Simulation summary

r2SCAN molecular dynamics run on rearranged form of bare β-Si3N4(0001), recoil ejection of N from the surface, kick 25° from the outward normal at a random open azimuth to the N atom, which has 2 N-Si bonds to the surface and is outermost, 1.50 nm² cell at 0 K, one trajectory after a recoil of 9.981 eV finished: peak retarding force on the recoiling nitrogen atom = 6.91 eV/Å, outward normal displacement of N at peak force = 1.02 Å, outgoing angle θ_out measured from the normal as the N gets clear of the surface = 70 deg, kinetic energy of N parallel to the surface at the moment of escape = 1.06 eV, slab kinetic energy as the N atom clears the surface = 0.90 eV, largest slab-atom displacement at the moment the ejected N comes clear = 0.56 Å